With SevenNet-0 (machine-learned potential), we obtain for a neutral O interstitial in SrMg4La [F-43m] (24-atom cell, from the pure elements) a defect formation energy of -5.06 eV. With r²SCAN+D3(BJ), we obtain for N substituting for S (site 6 of 6) in TaSn4S6Se4 [P3m1] (1 in 18) a substitution energy of 2.93 eV. With PET-OMat-S+D3(BJ) (machine-learned potential), we obtain for a free-standing 2D crystal of Mg2NiBr6 [C2/m] (1L) an E_form of -1.33 eV per atom. With PET-MAD-S 1.6 (machine-learned potential), we obtain for Ag7Cu2 [C2/m] an E_form of 0.05 eV per atom. Calculations on YZn3 [Pnma] with HSE06 yield a calculated band gap E_g of 0.00 eV. With r²SCAN, we obtain for MgZn3Se2TeS [Cm] a calculated band gap E_g of 1.77 eV. With AM05, we obtain for Ag substituting for Cd (site 2 of 2) in CdZn2S3 [Cm] (1 in 6) (remark: doubtful: it includes the strain energy of another functional's geometry) a substitution energy of 1.83 eV. With LDA, we obtain for Ag2Cu (1 1 0) [P4/nmm] (d_slab = 8.0 Å) a DOS near E_F (about ±0.2 eV) of 0.290 states/eV per atom. With SevenNet-0 (machine-learned potential), we obtain for Ti6WAl5 (0 1 0) [Cmmm] (d_slab = 18.5 Å) a surface energy γ of 1.72 J/m^2. With GGA-PBEsol, we obtain for the (100) surface of Mg2CdSe2Te [Cmc21] (13.0 Å film) an E_vac − E_CBM of 3.76 eV. With r²SCAN, we obtain for the (10-10) surface of Ba2SrSb2 [P-3m1] (9.9 Å film) a mean nearest-neighbour distance of 3.358 Å, a slab thickness d between the centres of the outermost atoms of 8.359 Å and a shortest interatomic distance of 3.329 Å. Calculations on KRb3Na2Ir2Br12 [Cm] with HSE06 (remark: doubtful: it includes the strain energy of another functional's geometry) yield a mixing enthalpy with respect to P-3m1 Rb2NaIrBr6 and P-3m1 K2NaIrBr6 of 0.125 meV atom⁻¹. With MACE-MPA-0 (machine-learned potential), we obtain for Ca3YHf2As6 [C2/m] an E_form of -1.18 eV per atom. Calculations on MoPt3Cu2 [P4/mmm] with SevenNet-0 (machine-learned potential) (remark: without LO-TO splitting) yield a maximum zone-center phonon frequency (no LO-TO splitting) of 192 cm^-1. Calculations on the (100) surface of LiBaBi [P4/nmm] (7.5 Å film) with HSE06 yield a calculated lowest direct band-gap energy E_dir of 1.238 eV. With HSE06, we obtain for Be2SnSiSb3As [P1] an E_form of -0.05 eV per atom. With GGA-PBEsol, we obtain for Y5RuCu4 [P4/mmm] a bulk modulus B_0 of 85 GPa. With r²SCAN, we obtain for Ag2CrO2 [P-3m1] an a of 2.941 Å and a c of 8.690 Å. Calculations on a (100) film of SrMg2Ir2 (about 11 Å thick (on the ordered crystal's own axes)) with LDA yield a calculated band gap E_g of 0.00 eV. Calculations on a (110)-oriented slab of VFe2Pt3 (film thickness ca. 8 Å, Miller indices {110} in the underlying tetragonal lattice, Os substitution at the outermost Fe positions) with BEEF-vdW (remark: doubtful) yield a work function Φ of 5.28 eV. Calculations on BaMnP2Se8 [P-3] with r²SCAN yield a maximum site-projected spin moment of 3.419 μ_B. With optB88-vdW, we obtain for Se substituting for Te in LaYBiTe [R3m] (1 in 7) a DOS near E_F (about ±0.4 eV) of 0.510 states/eV per atom. Calculations on AgCu4Zn5 (1 1 0) [P4/mmm] (d_slab = 8.1 Å) with r²SCAN+SOC (remark: doubtful) yield a DOS near E_F (about ±0.2 eV) of 0.259 states/eV per atom. With GGA-PBEsol, we obtain for YPd2Si [P63/mmc] a DOS near E_F (about ±0.2 eV) of 0.455 states/eV per atom.